Computed values

revTPSS gives W3Hf3CN5 [P3m1] (remark: doubtful: it includes the strain energy of another functional's geometry) an E_f of -0.80 eV per atom.